We ran SevenNet-l3i5+D3(BJ) (machine-learned potential) on InSiTe3 (P-31m) (-0.5% biaxial strain in the (0001) plane) and found that its volume is 31 Å³ per atom.